Simulation summary

Task: estimate the GGA-PBEsol result for ordered Mo₀.₅W₀.₅B₄ (space group C2/m) (-1.2% uniaxial strain parallel to [001]).
Answer: average volume per atom 8.4 Å³/atom

Q: What does DFT-LDA give for GaIn₂As₃ (space group I4̄m2)?
A: The a is 4.160 Å, the c-axis length is 17.77 Å, the crystal density is 5.661 g/cm³ and the mean nearest-neighbour distance is 2.532 Å.

Task: estimate the r²SCAN result for cubic TaAgO₃ (-3% biaxial strain parallel to (001), zero out-of-plane strain).
Answer: E_strain 46.20 meV per atom and average in-plane normal stress (+ tensile, − compressive) -20.78 GPa

Q: What does r²SCAN give for D022 Mn3Ga (space group I4/mmm)?
A: The magnetization M is 0.47 μB/atom.
In experiments on it, the saturation moment per atom is 0.1 μB (D0_22).